At the r2SCAN meta-GGA level, langasite-type La3Ga5ZrO14 shows a peak center of the strongest Raman line of 411 cm-1, a strongest Raman peak area as % of total spectral area of 13, a Raman efficiency of the strongest peak of 42 ×10⁻⁹ per cm per sr, a Raman scattering efficiency integrated over the whole spectrum of 330 ×10⁻⁹ per cm per sr and a Tr(ε∞)/3 of 3.86.

At the r2SCAN meta-GGA level, Ba2LaSbO6 [C2/m, #12] shows a peak center of the strongest Raman line of 56 cm-1, a strongest Raman peak area as % of total spectral area of 39, a Raman efficiency of the strongest peak of 200 ×10⁻⁹ per cm per sr, a Raman scattering efficiency integrated over the whole spectrum of 520 ×10⁻⁹ per cm per sr and a Tr(ε∞)/3 of 4.01.

According to r2SCAN+rVV10 and r2SCAN, BaCaCdSb2 [Cmc21, #36] has a peak center of the strongest Raman line of 53 cm-1, a strongest Raman peak area as % of total spectral area of 21, a Raman efficiency of the strongest peak of 2200 ×10⁻⁹ per cm per sr, a Raman scattering efficiency integrated over the whole spectrum of 11000 ×10⁻⁹ per cm per sr and a Tr(ε∞)/3 of 10.56.

According to r2SCAN+rVV10 and r2SCAN, C3H4AgN3 [Pna21, #33] has a peak center of the strongest Raman line of 3017 cm-1, a strongest Raman peak area as % of total spectral area of 15, a Raman efficiency of the strongest peak of 130 ×10⁻⁹ per cm per sr, a Raman scattering efficiency integrated over the whole spectrum of 860 ×10⁻⁹ per cm per sr and a Tr(ε∞)/3 of 3.16.

At the r2SCAN meta-GGA level, X2-scandium oxyorthosilicate [C2/c, #15] shows a peak center of the strongest Raman line of 156 cm-1, a strongest Raman peak area as % of total spectral area of 10, a Raman efficiency of the strongest peak of 34 ×10⁻⁹ per cm per sr, a Raman scattering efficiency integrated over the whole spectrum of 350 ×10⁻⁹ per cm per sr and a Tr(ε∞)/3 of 3.62.

According to r2SCAN meta-GGA, Bi12TiO20 [I23] has a peak center of the strongest Raman line of 324 cm-1, a strongest Raman peak area as % of total spectral area of 21, a Raman efficiency of the strongest peak of 760 ×10⁻⁹ per cm per sr, a Raman scattering efficiency integrated over the whole spectrum of 3600 ×10⁻⁹ per cm per sr and a Tr(ε∞)/3 of 5.70.

At the r2SCAN meta-GGA level, Sr8PtSi2O14 [C2, #5] shows a peak center of the strongest Raman line of 493 cm-1, a strongest Raman peak area as % of total spectral area of 17, a Raman efficiency of the strongest peak of 69 ×10⁻⁹ per cm per sr, a Raman scattering efficiency integrated over the whole spectrum of 400 ×10⁻⁹ per cm per sr and a Tr(ε∞)/3 of 3.49.

At the r2SCAN meta-GGA level, K6MgO4 [P63mc, #186] shows a peak center of the strongest Raman line of 149 cm-1, a strongest Raman peak area as % of total spectral area of 34, a Raman efficiency of the strongest peak of 54 ×10⁻⁹ per cm per sr, a Raman scattering efficiency integrated over the whole spectrum of 160 ×10⁻⁹ per cm per sr and a Tr(ε∞)/3 of 2.93.

At the r2SCAN+rVV10 and r2SCAN level, 6H-CdI2 [P3m1] shows a peak center of the strongest Raman line of 112 cm-1, a strongest Raman peak area as % of total spectral area of 83, a Raman efficiency of the strongest peak of 1800 ×10⁻⁹ per cm per sr, a Raman scattering efficiency integrated over the whole spectrum of 2100 ×10⁻⁹ per cm per sr and a Tr(ε∞)/3 of 4.83. In the lab, CdI2 (phase not stated) shows an electronic permittivity of 4.3 (along c, infrared reflectivity).

According to r2SCAN+rVV10 and r2SCAN, 1T-ZrS2 [P-3m1] has a peak center of the strongest Raman line of 323 cm-1, a strongest Raman peak area as % of total spectral area of 80, a Raman efficiency of the strongest peak of 3700 ×10⁻⁹ per cm per sr, a Raman scattering efficiency integrated over the whole spectrum of 4600 ×10⁻⁹ per cm per sr and a Tr(ε∞)/3 of 8.09. In experiments on it, the electronic permittivity is 9.23 (in the basal plane, infrared reflectivity).

According to r2SCAN+rVV10 and r2SCAN, cubic cadmium selenide [F-43m, #216] has a peak center of the strongest Raman line of 168 cm-1, a strongest Raman peak area as % of total spectral area of 100, a Raman efficiency of the strongest peak of 130 ×10⁻⁹ per cm per sr, a Raman scattering efficiency integrated over the whole spectrum of 130 ×10⁻⁹ per cm per sr and a Tr(ε∞)/3 of 6.53. In experiments on CdSe (phase not stated), the electronic permittivity is 6.2 (optical frequency).

According to r2SCAN meta-GGA, PrP3O9·3H2O [P-6, #174] has a peak center of the strongest Raman line of 3683 cm-1, a strongest Raman peak area as % of total spectral area of 14, a Raman efficiency of the strongest peak of 41 ×10⁻⁹ per cm per sr, a Raman scattering efficiency integrated over the whole spectrum of 300 ×10⁻⁹ per cm per sr and a Tr(ε∞)/3 of 2.52.

According to r2SCAN meta-GGA, BaSrNF [R3m] has a peak center of the strongest Raman line of 198 cm-1, a strongest Raman peak area as % of total spectral area of 43, a Raman efficiency of the strongest peak of 1200 ×10⁻⁹ per cm per sr, a Raman scattering efficiency integrated over the whole spectrum of 2900 ×10⁻⁹ per cm per sr and a Tr(ε∞)/3 of 4.83.

According to r2SCAN meta-GGA, double perovskite La2MgPtO6 has a peak center of the strongest Raman line of 675 cm-1, a strongest Raman peak area as % of total spectral area of 26, a Raman efficiency of the strongest peak of 410 ×10⁻⁹ per cm per sr, a Raman scattering efficiency integrated over the whole spectrum of 1600 ×10⁻⁹ per cm per sr and a Tr(ε∞)/3 of 5.03.

At the r2SCAN meta-GGA level, alpha-PbO2-type zinc fluoride shows a peak center of the strongest Raman line of 239 cm-1, a strongest Raman peak area as % of total spectral area of 26, a Raman efficiency of the strongest peak of 5.0 ×10⁻⁹ per cm per sr, a Raman scattering efficiency integrated over the whole spectrum of 19 ×10⁻⁹ per cm per sr and a Tr(ε∞)/3 of 2.44.

At the r2SCAN+rVV10 and r2SCAN level, bulk Janus 3R-molybdenum sulfide selenide shows a peak center of the strongest Raman line of 298 cm-1, a strongest Raman peak area as % of total spectral area of 67, a Raman efficiency of the strongest peak of 3800 ×10⁻⁹ per cm per sr, a Raman scattering efficiency integrated over the whole spectrum of 5600 ×10⁻⁹ per cm per sr and a Tr(ε∞)/3 of 12.59.

According to r2SCAN meta-GGA, monoclinic lanthanum disulfide has a peak center of the strongest Raman line of 421 cm-1, a strongest Raman peak area as % of total spectral area of 47, a Raman efficiency of the strongest peak of 9200 ×10⁻⁹ per cm per sr, a Raman scattering efficiency integrated over the whole spectrum of 19000 ×10⁻⁹ per cm per sr and a Tr(ε∞)/3 of 7.59.

At the r2SCAN meta-GGA level, hexagonal tungsten mononitride [P-6m2, #187] shows a peak center of the strongest Raman line of 458 cm-1.

According to r2SCAN meta-GGA, Mg3CdO4 [Pmn21, #31] has a peak center of the strongest Raman line of 379 cm-1, a strongest Raman peak area as % of total spectral area of 17, a Raman efficiency of the strongest peak of 19 ×10⁻⁹ per cm per sr, a Raman scattering efficiency integrated over the whole spectrum of 120 ×10⁻⁹ per cm per sr and a Tr(ε∞)/3 of 3.28.

According to r2SCAN meta-GGA, Al2Sn(BO3)2F2 [I41/amd] has a peak center of the strongest Raman line of 112 cm-1, a strongest Raman peak area as % of total spectral area of 29, a Raman efficiency of the strongest peak of 36 ×10⁻⁹ per cm per sr, a Raman scattering efficiency integrated over the whole spectrum of 120 ×10⁻⁹ per cm per sr and a Tr(ε∞)/3 of 2.44.

According to r2SCAN meta-GGA, Rb2Sr2(CO3)3 [I213, #199] has a peak center of the strongest Raman line of 1083 cm-1, a strongest Raman peak area as % of total spectral area of 25, a Raman efficiency of the strongest peak of 31 ×10⁻⁹ per cm per sr, a Raman scattering efficiency integrated over the whole spectrum of 120 ×10⁻⁹ per cm per sr and a Tr(ε∞)/3 of 2.52.

At the r2SCAN meta-GGA level, Co2TiGe [Fm-3m] shows a peak center of the strongest Raman line of 227 cm-1.

At the r2SCAN meta-GGA level, Ca2Ga2O5 [Ima2] shows a peak center of the strongest Raman line of 718 cm-1, a strongest Raman peak area as % of total spectral area of 33, a Raman efficiency of the strongest peak of 41 ×10⁻⁹ per cm per sr, a Raman scattering efficiency integrated over the whole spectrum of 130 ×10⁻⁹ per cm per sr and a Tr(ε∞)/3 of 3.62.

At the r2SCAN meta-GGA level, La2AgCuO2Te2 [P-4m2, #115] shows a peak center of the strongest Raman line of 66 cm-1, a strongest Raman peak area as % of total spectral area of 30, a Raman efficiency of the strongest peak of 740 ×10⁻⁹ per cm per sr, a Raman scattering efficiency integrated over the whole spectrum of 2500 ×10⁻⁹ per cm per sr and a Tr(ε∞)/3 of 7.68.